Simulation summary

r2SCAN meta-GGA gives monoclinic MgRh2Zn6 in C2/m, no. 12 a mean Bader basin volume (Mg) of 5.2 Å³, a mean Bader basin volume (Rh) of 19.3 Å³ and a mean Bader basin volume (Zn) of 13.7 Å³. r2SCAN meta-GGA predicts that MgAu2Al in P4/mmm has a mean Bader basin volume (Mg) of 5.8 Å³, a mean Bader basin volume (Au) of 27.3 Å³ and a mean Bader basin volume (Al) of 6.8 Å³. r²SCAN+rVV10 gives monoclinic C12H12CoN8O2 in P2_1/c, no. 14 a mean Bader basin volume (Co) of 9.3 Å³, a mean Bader basin volume (C) of 9.7 Å³, a mean Bader basin volume (O) of 15.4 Å³, a mean Bader basin volume (N) of 13.2 Å³ and a mean Bader basin volume (H) of 5.1 Å³. r²SCAN+rVV10 gives tetragonal Cs4OBr2 in I4/mmm, no. 139 a mean Bader basin volume (Cs) of 38.7 Å³, a mean Bader basin volume (O) of 18.0 Å³ and a mean Bader basin volume (Br) of 49.1 Å³. r2SCAN meta-GGA gives trigonal ordered Rb0.5Na0.5ZnP in P-3m1, no. 164 a mean Bader basin volume (Rb) of 27.8 Å³, a mean Bader basin volume (Na) of 9.5 Å³, a mean Bader basin volume (Zn) of 18.0 Å³ and a mean Bader basin volume (P) of 32.0 Å³. r²SCAN+rVV10 predicts that tetragonal Cs2(N3)Br in P4/mbm, no. 127 has a mean Bader basin volume (Cs) of 36.1 Å³, a mean Bader basin volume (N) of 14.9 Å³ and a mean Bader basin volume (Br) of 43.0 Å³. r2SCAN meta-GGA gives orthorhombic ZrCrFe in Amm2, no. 38 a mean Bader basin volume (Zr) of 15.2 Å³, a mean Bader basin volume (Cr) of 15.5 Å³ and a mean Bader basin volume (Fe) of 16.4 Å³. r2SCAN meta-GGA predicts that cubic CaPdAuBi in F-43m, no. 216 has a mean Bader basin volume (Ca) of 12.8 Å³, a mean Bader basin volume (Pd) of 22.9 Å³, a mean Bader basin volume (Au) of 25.6 Å³ and a mean Bader basin volume (Bi) of 25.5 Å³. r2SCAN meta-GGA gives Y2CoPdGe4 in Amm2 a mean Bader basin volume (Y) of 16.0 Å³, a mean Bader basin volume (Co) of 14.3 Å³, a mean Bader basin volume (Pd) of 20.5 Å³ and a mean Bader basin volume (Ge) of 20.2 Å³. r²SCAN+rVV10 gives monoclinic TcBr2 in C2/m, no. 12 a mean Bader basin volume (Tc) of 17.0 Å³ and a mean Bader basin volume (Br) of 31.9 Å³. r2SCAN meta-GGA gives tetragonal Ca2Au3Zn5 in P-4m2, no. 115 a mean Bader basin volume (Ca) of 14.0 Å³, a mean Bader basin volume (Au) of 25.7 Å³ and a mean Bader basin volume (Zn) of 17.9 Å³. r²SCAN+rVV10 predicts that SrZn2Sb2 in Pnma has a mean Bader basin volume (Sr) of 21.0 Å³, a mean Bader basin volume (Zn) of 17.6 Å³ and a mean Bader basin volume (Sb) of 36.9 Å³.